Computed values

| Crystal | Space group | System | lab value | Method | Result |
|---|---|---|---|---|---|
| vacancy-ordered double perovskite rubidium hexachlorotellurate | - | -1.2% (001) biaxial strain | - | PET-MAD-S 1.6 (machine-learned potential) | strain-induced change in total energy 0.689 meV/atom; average in-plane stress (tensile positive) -0.292 GPa |
| rock-salt aluminum antimonide | - | - | - | PBE | mean density of states in a window of roughly ±0.2 eV centred on E_F 0.588 states/eV per atom; avg. Fermi velocity v_F 8.795 10⁵ m/s |
| 8H-zinc sulfide | P6_3mc | - | ZnS (phase not stated): hole mass 0.58 m_e (300 K, zincblende and wurtzite not distinguished) | BLYP+D3 | harmonic mean of the directional hole effective masses 0.407 mₑ |
| niobium tungsten molybdenum sulfide NbWMo2S8 | P3m1 | - | - | GFN1-xTB (tight binding) | volume per atom 17 Å^3/atom |